Q: What does r²SCAN-D4/SMD//B3LYP-D4 give for the aqueous cleavage of the Ge-Ge bond of GeH2(GeH3)-GeH3 (a cluster model of germanium) by HF with acetic acid (extra explicit H2O: 3, etchant: 1 mol/L, preassociated, pathway: direct, no adduct) (remark: this method missed its lab check; ωB97M-V's barriers for Ge and SiGe are far above those from measured etch rates)?
A: The Gibbs free energy barrier at 25 °C (largest rise from the reactants or any preceding minimum) is 151.9 kJ mol⁻¹ and the per-bond log10 TST rate (rate in s⁻¹) for 1 M preassociated etchant at T = 25 °C is -13.8.

Task: estimate the PBE0-D3(BJ)/SMD//B3LYP-D4 result for the aqueous cleavage of the Si-N bond of Si(NH2)2(OH)-NH2 (a cluster model of silicon nitride) by acid hydrolysis with H3O⁺ (3 further explicit waters, etchant at 1 mol/L, associative path) (remark: this method missed its lab check; ωB97M-V's Si-N barriers are far below those from measured etch rates).
Answer: Gibbs free energy barrier at 25 °C (largest rise from the reactants or any preceding minimum) 33.8 kJ mol⁻¹ and log10 of the Eyring rate constant per bond (s⁻¹) at 25 °C and 1 M etchant 6.9

Task: estimate the ωB97M-V/SMD//B3LYP-D4 result for the aqueous cleavage of the Si-O bond of Si(OH)3-OH by H3PO4 (3 further explicit waters, etchant at 1 mol/L, an alternative to the lowest path found, associative path) (remark: this method missed its lab check).
Answer: Gibbs free energy barrier at 25 °C (largest rise from the reactants or any preceding minimum) 62.5 kJ mol⁻¹

Task: estimate the ωB97M-V/SMD//B3LYP-D4 result for the aqueous cleavage of the Si-O bond of SiF-O at a corner of the cage Si4O6, whose other corners bear H (a cluster model of SiO2) by acid hydrolysis with H3O⁺ (3 further explicit waters, etchant at 1 mol/L, a second alternative to the lowest path found, associative path) (remark: this method missed its lab check; probably too high, as the hydronium must stay beside the bond).
Answer: Gibbs free energy barrier at 25 °C (largest rise from the reactants or any preceding minimum) 69.0 kJ mol⁻¹

Q: What does PBE0-D3(BJ)/SMD//B3LYP-D4 give for the oxidative reaction between the HO₂⁻ ion and the Si–H bond of SiH(GeH₃)₂–H (model cluster for SiGe) in aqueous medium (3 additional explicit water molecules, 1 M etchant, stepwise oxidation) (remark: this method missed its lab check)?
A: The Gibbs free energy barrier at 25 °C (largest rise from the reactants or any preceding minimum) is 72.6 kJ mol⁻¹ and the log10 of the Eyring rate constant per bond (s⁻¹) at 25 °C and 1 M etchant is 0.1.

Q: What does PBE0-D3(BJ)/SMD//B3LYP-D4 give for the aqueous cleavage of the B-O bond of B(OH)2-OSi(OH)3 (a cluster model of borosilicate glass) by water (helped by ethylenediamine) (explicit solvation by 3 further H2O, 1 mol dm⁻³ etchant, by an associative mechanism) (remark: this method missed its lab check)?
A: The Gibbs free energy barrier at 25 °C (largest rise from the reactants or any preceding minimum) is 45.1 kJ mol⁻¹ and the log10 of the Eyring rate constant per bond (s⁻¹) at 25 °C and 1 M etchant is 4.9.

Q: What does PBE0-D3(BJ)/SMD//B3LYP-D4 give for the aqueous cleavage of the In-O bond of In(OH)2(H2O)-OGa(OH)2(H2O) (a cluster model of an oxide of In, Ga, Zn or Sn, such as IGZO or ITO) by H3PO4 (3 additional explicit H₂O, etchant at 1 mol L⁻¹, path starting with binding of the new group at the metal center) (remark: this method missed its lab check; the metal has fewer neighbors than in many solids, so may react far more easily than its film; the metal may hold too few waters; ωB97M-V's barriers on metals are below measured ones; forms with a further bridge, which can be much lower, were left out)?
A: The Gibbs free energy barrier at 25 °C (largest rise from the reactants or any preceding minimum) is 39.3 kJ mol⁻¹ and the log10 of the Eyring rate constant per bond (s⁻¹) at 25 °C and 1 M etchant is 5.9.

Task: estimate the ωB97M-V/C-PCM//B3LYP-D4 result for the aqueous cleavage of the Si-Si bond of Si(SiH3)(CH3)(OH)-SiH3 (a cluster model of silicon with carbon) by F⁻ (explicit solvation by 3 further H2O, 1 mol dm⁻³ etchant, by an associative mechanism) (remark: this method missed its lab check).
Answer: Gibbs free energy barrier at 25 °C (largest rise from the reactants or any preceding minimum) 49.1 kJ mol⁻¹ and log10 of the Eyring rate constant per bond (s⁻¹) at 25 °C and 1 M etchant 4.2